bilayer of GaSe-type Ga2SSe (S-Ga-Ga-Se from the bottom) on GaS sliding from AbbA BccB to AbbA CaaC stacking, site order bottom to top, uppercase = anion, coherently strained layers by rev-vdW-DF2 (remark: not checked against measurements) -> lattice constant 3.645 Å, Δ(V_vac,top − V_vac,bottom) 27.2 mV, switchable P_2D (half the absolute change in vertical dipole per area) 0.121 pC/m
AbbA BccB-to-AbbA CaaC sliding path of the S-In-In-Se-Se-In-In-S (bottom to top) In2SSe bilayer of GaSe-type layers, atomic planes listed from the bottom, A/B/C for anions and a/b/c for cations by r2SCAN+rVV10 (remark: not checked against measurements) -> a (fixed at the monolayer value) 3.930 Å, magnitude of the electrostatic potential step across a lone GaSe-type In2SSe layer on this lattice 0.173 V, Δ(V_vac,top − V_vac,bottom) 12.6 mV, switchable P_2D (half the absolute change in vertical dipole per area) 0.056 pC/m, interlayer cohesive energy 14.91 meV/Å², sliding activation barrier Ea 16.67 meV per unit cell